Calculated properties

1. MgZnGe2As4 (I-4): MACE-MPA-0 (machine-learned potential) volume per atom 24.6 A^3/atom
2. ε1-Cu3Ge (Pmmn, #59), under uniaxial strain of -1.5% in the [001] direction, other dimensions fixed: MACE-MPA-0 (machine-learned potential) lowest zone-centre optic mode frequency (negative when imaginary) 88.13 cm^-1
3. Rb2CdSnBr6 (R3): evGW0@r2SCAN calculated direct gap Eg,dir 3.801 eV
4. CaO2 (C2/c, #15), (001) biaxial strain, ε∥ = -4.5%, ε⊥ = 0: r2SCANh calculated band gap Eg 4.80 eV